Computed values

Within DFT-PBEsol, a neutral P-on-Cu antisite (P(Cu)) (site 2 of 2) in MgCu₂P₂O₈ (P1, no. 1) (26-atom cell) is found to have a calculated widest gap near the Fermi level of 1.613 eV and a calculated gap between filled and empty levels of 0.369 eV.

Within DFT (r2SCAN), the (001) surface of KTlCl4 (I41/a) (15.1 Å film) is found to have a surface energy of 0.11 J/m2.

Within HSE12s, Ca₂CuSb (I4/mmm, no. 139) (remark: doubtful: the gap is so narrow that the bands may be crossed or inverted) is found to have a calculated band gap of 0.07 eV.

Within PET-OMAD-S (machine-learned potential), Mg₄Pd₂GaAl (P6̄m2, no. 187) is found to have a volume of 17.7 Å³/atom.

VPt₃ (311) (Pm3̄m, no. 221) (5.8 Å film) was studied in hybrid DFT (HSE06), where its magnetic moment equals 0.47 μB/atom.

Within DD-PBE0, Se on the O site (Se(O)) (6-fold site) in Cs₂CaCd₂O₄ (C2/m, no. 12) (1 in 12) is found to have a calculated widest gap near the Fermi level of 3.250 eV and a calculated gap between filled and empty levels of 3.250 eV.

Within PET-OMat-S (machine-learned potential), Ga on the Ge site (Ga(Ge)) (site 7 of 9) in Sn₄Ge₉Si₃ (P1, no. 1) (1 in 18) is found to have a substitution energy of 0.12 eV.

Within r2SCAN+D3(BJ), an isolated sheet of MgBi₂F₁₂ (P1̄, no. 2) (1 layer) is found to have a formation energy of -2.34 eV/atom.

The (100) surface of FeCoPt4Ni2 (I4/mmm) (5.7 Å film) was studied in HSE12s, where its density of states within about 0.2 eV of the Fermi level equals 0.282 states/eV per atom, its spin polarisation near the Fermi level equals -21.15 % and its largest spin moment on one atom equals 3.644 μB.

Ga₂Al₂P₃As (112̄0) (P3m1, no. 156) (3.9 Å film) was studied in DFT (r2SCAN), where its electron affinity equals 3.70 eV.

Mg₂ZrTiO₆ (P2₁/c, no. 14) was studied in rSCAN, where its hole mass (harmonic mean over directions) equals 0.819 m_e.

Within DFT (r2SCAN), Al on the Sn site (Al(Sn)) in Zr₅Sn₃ (P6₃/mcm, no. 193) (1 in 12) is found to have a lattice constant a of 8.497 Å, a lattice constant c of 5.797 Å, a mean distance from the doped site to its 11 nearest neighbours of 3.045 Å and a change in volume per atom of -0.627 %.

Te on the Zr site (Te(Zr)) in BaZrO₃ (I4/mcm, no. 140) (1 in 8) was studied in CAM-B3LYP, where its calculated widest gap near the Fermi level equals 5.514 eV and its calculated gap between filled and empty levels equals 5.514 eV. In experiments on undoped BaZrO3 (cubic perovskite, Pm-3m), the band gap is 5.3 eV.

Within r2SCAN+rVV10, a neutral Se vacancy (site 3 of 4) in Ta2WSe4Te2 (P3m1) (36-atom cell) (remark: doubtful: the cells may differ in a second way, such as a distortion that only some of them made, so their differences needn't come from the stated change) is found to have a density of states within about 0.4 eV of the Fermi level of 0.409 states/eV per atom.

Within DFT (r2SCAN), Ti on the Hf site (Ti(Hf)) in HfPd₅Al (P4/mmm, no. 123) (25% Ti) is found to have a lattice constant a of 3.995 Å, a lattice constant c of 6.906 Å, a mean distance from the doped site to its 12 nearest neighbours of 2.780 Å and a change in volume per atom of -0.920 %.

A neutral Ni vacancy (16-fold site) in TaNi5 (F-43m) (24-atom cell, Ni-rich) was studied in DFT-PBEsol, where its formation energy equals 2.17 eV.